Simulation summary

Task: estimate the hybrid DFT (HSE06) result for AgCuAl3(110) (I4mm, tetragonal) (11.9 Å film) (remark: doubtful).
Answer: N(E) within ~0.2 eV of E_F 0.409 states/eV per atom

Q: What does HISS give for Ca2AuGa(010) (Amm2, orthorhombic) (6.1 Å film)?
A: The N(E) within ~0.2 eV of E_F is 0.671 states/eV per atom.

Q: What does EV93 give for LaScNi2Si2(11-20) (P-3m1, trigonal) (6.2 Å film)?
A: The N(E) within ~0.2 eV of E_F is 0.839 states/eV per atom.

Q: What does DFT (r2SCAN) give for Nb3WMo2(100) (Cmmm, orthorhombic) (9.0 Å film)?
A: The N(E) within ~0.2 eV of E_F is 0.833 states/eV per atom.

Task: estimate the AM05 result for NbW2Mo(010) (Immm, orthorhombic) (4.5 Å film).
Answer: N(E) within ~0.2 eV of E_F 1.184 states/eV per atom

Q: What does optPBE-vdW give for a slab model of the (110) surface of Mn2As (about 8 Å thick, with Co for the outermost Mn) (remark: doubtful)?
A: The N(E) within ~0.2 eV of E_F is 0.923 states/eV per atom, the spin polarization ratio near the Fermi energy is -4.59 % and the maximum site-projected spin moment is 2.418 Bohr magnetons.

Task: estimate the DFT (r2SCAN) result for ordered Mg0.8Zn0.2Rh(110) (P4/mmm, tetragonal) (4.3 Å film).
Answer: N(E) within ~0.2 eV of E_F 1.354 states/eV per atom

Q: What does DFT (r2SCAN) give for orthorhombic CaNbO3(001) (5.5 Å film)?
A: The N(E) within ~0.2 eV of E_F is 0.378 states/eV per atom.

Q: What does r2SCAN+rVV10 give for the (11-20) surface of ScRu2CoGa4 (R-3m) (4.2 Å film)?
A: The N(E) within ~0.2 eV of E_F is 0.481 states/eV per atom, the spin polarization ratio near the Fermi energy is -6.61 % and the maximum site-projected spin moment is 1.852 Bohr magnetons.

Task: estimate the hybrid DFT (HSE06) result for ordered Zr0.5Ti0.5Si2(010) (P-1, triclinic) (15.1 Å film).
Answer: N(E) within ~0.2 eV of E_F 0.240 states/eV per atom

Q: What does DFT (LDA) give for UCuGa(11-20) (P6_3/mmc, hexagonal) (9.1 Å film)?
A: The N(E) within ~0.2 eV of E_F is 1.685 states/eV per atom, the spin polarization ratio near the Fermi energy is 47.31 % and the maximum site-projected spin moment is 2.112 Bohr magnetons.

Q: What does r2SCAN+SOC give for ordered ScTe0.5Se0.5(11-20) (P-6m2, hexagonal) (3.9 Å film)?
A: The N(E) within ~0.2 eV of E_F is 0.808 states/eV per atom.